Compound & Space group & Functional & Remark & ΔE_f [eV/atom] \\
\hline
tetragonal Ti4TaW3Al2 & P4mm & hybrid DFT (HSE06) & doubtful: it includes the strain energy of another functional's geometry & -0.20 \\